Computed values

Zr6Ge2Al (P-62m) was studied in r²SCAN-L, where its energy of formation equals -0.57 eV per atom.